First-principles data

PBE predicts that rhombohedral ZnSiS₃ in R3c, No. 161 (+2% strain along [0001], no Poisson relaxation) has an avg. NN distance rNN of 2.293 Å, a min. Si–1NN distance of 2.257 Å and a maximum distance from Si to its first-shell neighbors of 2.550 Å. PBEsol predicts that Fe3Si in Pm-3m (on the lattice of Fe3Ge) has an avg. NN distance rNN of 2.534 Å and a ⟨d⟩ from the Si site to its 12 NNs of 2.534 Å. PBEsol predicts that tetragonal Co₂NiAl in I4/mmm, No. 139 (sheared by +2.25% between the [100] and [001] axes) has an avg. NN distance rNN of 2.465 Å, a min. Ni–1NN distance of 2.465 Å and a maximum distance from Ni to its first-shell neighbors of 2.523 Å. PBEsol gives RuNbO4 in Cmmm (remark: doubtful) an avg. NN distance rNN of 1.997 Å and a ⟨d⟩ from the Ru site to its 6 NNs of 1.997 Å. PBE gives MgZnO2 in R-3m (on the lattice of MgMnO2) an avg. NN distance rNN of 2.172 Å and a ⟨d⟩ from the Zn site to its 6 NNs of 2.208 Å. PBE predicts that trirutile Li₂TiF₆ (fixed Li₂MnF₆ cell) has an avg. NN distance rNN of 1.913 Å and a ⟨d⟩ from the Ti site to its 6 NNs of 1.885 Å. PBE predicts that cubic ZnHfF₆ in Fm-3m, No. 225 (-3.6% biaxial strain parallel to (110), zero out-of-plane strain) has an avg. NN distance rNN of 1.973 Å, a min. Zn–1NN distance of 1.943 Å and a maximum distance from Zn to its first-shell neighbors of 2.002 Å. PBEsol predicts that monoclinic CoNiAl₂ in P2/m, No. 10 (+1.5% biaxial strain parallel to (010), zero out-of-plane strain) has an avg. NN distance rNN of 2.507 Å, a min. Al–1NN distance of 2.507 Å and a maximum distance from Al to its first-shell neighbors of 2.721 Å. PBE predicts that rhombohedral InGaCdO₄ in R3m, No. 160 (sheared by +2.25% between the [1-100] and [11-20] axes) has an avg. NN distance rNN of 2.064 Å, a min. O–1NN distance of 1.949 Å and a maximum distance from O to its first-shell neighbors of 2.279 Å. PBE predicts that trigonal Ga₂BAs₃ in P3m1, No. 156 (+2% biaxial strain parallel to (0001), zero out-of-plane strain) has an avg. NN distance rNN of 2.317 Å, a min. As–1NN distance of 2.087 Å and a maximum distance from As to its first-shell neighbors of 2.505 Å. PBE predicts that a 2D form of ordered As₂S₁.₅Se₁.₅ (ε_biax = +2% in plane) has an avg. NN distance rNN of 2.433 Å, a thickness between the outermost atoms of 5.577 Å, a min. S–1NN distance of 2.253 Å and a maximum distance from S to its first-shell neighbors of 2.551 Å. PBE predicts that ZrTaNbN3 in C2/c (remark: doubtful: the cells may differ in a second way, such as a distortion that only some of them made, so their differences needn't come from the stated change) has an avg. NN distance rNN of 2.195 Å. PBE+D3(BJ) predicts that trigonal VSnS₂Se₂ in P-3m1, No. 164 (fixed VPtS₂Se₂ cell) has an avg. NN distance rNN of 2.514 Å and a ⟨d⟩ from the Sn site to its 6 NNs of 2.633 Å. PBEsol predicts that monoclinic BaSrHf₂O₆ in Pm, No. 6 (fixed BaSrTi₂O₆ cell) has an avg. NN distance rNN of 2.116 Å and a ⟨d⟩ from the Hf site to its 6 NNs of 1.977 Å. r2SCAN gives tetragonal Mg₂CdZnSe₄ in P4/mmm, No. 123 (-2.25% biaxial strain parallel to (110), zero out-of-plane strain) an avg. NN distance rNN of 2.693 Å, a min. Se–1NN distance of 2.693 Å and a maximum distance from Se to its first-shell neighbors of 2.720 Å. PBEsol gives a 2D form of TaO₂ an avg. NN distance rNN of 2.069 Å, a thickness between the outermost atoms of 2.243 Å, an a of 3.011 Å and a ⟨d⟩ from the O site to its 3 NNs of 2.069 Å. PBEsol gives a 2D form of HfSSe (ε_biax = +0.8% in plane) an avg. NN distance rNN of 2.583 Å, a thickness between the outermost atoms of 2.986 Å, a min. Hf–1NN distance of 2.539 Å and a maximum distance from Hf to its first-shell neighbors of 2.672 Å. r2SCAN gives monoclinic WV₃Si₂Ge₂ in Pm, No. 6 (sheared by +4.5% between the [010] and [100] axes) an avg. NN distance rNN of 2.518 Å, a min. Si–1NN distance of 2.496 Å and a maximum distance from Si to its first-shell neighbors of 3.064 Å. PBE predicts that monoclinic Ba₃SrO₂Br₄ in Cm, No. 8 (fixed Ba₃SrO₂I₄ cell) has an avg. NN distance rNN of 2.840 Å and a Br-site bond distance averaged over the first neighbor shell of 3.776 Å. PBEsol gives cubic Hf₄Co₇Ge₆ in Im-3m, No. 229 (sheared by +4.5% between the [110] and [001] axes) an avg. NN distance rNN of 2.448 Å, a min. Ge–1NN distance of 2.362 Å and a maximum distance from Ge to its first-shell neighbors of 2.457 Å. r2SCAN gives trigonal LiNiGaCl₆ in P-31c, No. 163 (fixed LiPdGaCl₆ cell) an avg. NN distance rNN of 2.425 Å and a ⟨d⟩ from the Ni site to its 6 NNs of 2.476 Å. PBE predicts that monoclinic ZrW₂Mo in P2/m, No. 10 (sheared by +4.5% between the [001] and [010] axes) has an avg. NN distance rNN of 2.737 Å, a min. Zr–1NN distance of 2.781 Å and a maximum distance from Zr to its first-shell neighbors of 2.881 Å. PBE+D3(BJ) predicts that monoclinic NbPtS₂Se₂ in P2/m, No. 10 (fixed VPtS₂Se₂ cell) has an avg. NN distance rNN of 2.464 Å and a ⟨d⟩ from the Nb site to its 6 NNs of 2.494 Å. PBE gives tetragonal Cr₃P in I-4, No. 82 (+1.5% biaxial strain parallel to (001), zero out-of-plane strain) (remark: doubtful) an avg. NN distance rNN of 2.327 Å, a min. Cr–1NN distance of 2.321 Å and a maximum distance from Cr to its first-shell neighbors of 2.926 Å.